HSE06 hybrid DFT predicts that LiScPb [F-43m] has a total magnetic moment per atom of 0.0 Bohr magnetons per atom.